compound  symmetry  system  theory  result
TaNbPd₆  No. 187  (11-20)-plane biaxial strain: +2%, cell clamped out of plane  PET-MAD-S 1.6 (machine-learned potential)  elastic strain energy 15.02 meV atom⁻¹; direction-averaged in-plane stress σip (positive for tension) 7.430 GPa
La4PdO7  C2/m  +1% uniaxial strain along [001]  r2SCAN meta-GGA  elastic strain energy 0.478 meV atom⁻¹; applied uniaxial stress (σ > 0 for tension) 1.163 GPa